{"formula": "oxygen vacancy (V_O) in the vicinity of the Si2N2O/Si(001) interface", "case": "0.1 Å into the Si from interface 2, at a site bonded to 2 Si, Fermi level at the VBM of Si, against O2 molecules", "xc": "HISS", "remark": "one site in one model; not checked against measurements", "formation energy (q = 0) [eV]": 5.60}
{"formula": "HCO adsorbed on Si-terminated MnP-type RhSi(011) (axes b < a < c)", "xc": "rev-vdW-DF2", "remark": "this method missed its lab check", "formation energy E_f with respect to gaseous CH4, H2O and H2 [eV]": 1.40}